Calculated properties

formula & space group & functional & result \\
\hline
HgTcF6 & C2/m & r2SCAN+rVV10 & effective mass of electrons in the [10−1] direction 0.54 m_e; m$_e$* (6° from [101]) 0.93 m_e; m$_e$*[010] 1.3 m_e \\
Mg$_2$O$_8$Pt$_3$ & C2/m, #12 & DFT-r2SCAN & m$_e$* (24° from [101]) 0.84 m_e; m$_e$*[010] 1.7 m_e; m$_e$* (8° from [10−1]) 1.8 m_e \\
Br$_5$K$_2$Mn & I4mm, #107 & r2SCAN+U+rVV10 & electron effective mass in the ab plane 1.1 m_e; conduction-band effective mass along c 21 m_e \\
O$_6$Te$_2$Ti & P2$_1$/c, #14 & DFT-r2SCAN & electron effective mass m$_e$* at 3° from a 0.83 m_e; m$_e$*[010] 1.0 m_e; m$_e$* at 3° from the ab-plane normal 1.7 m_e \\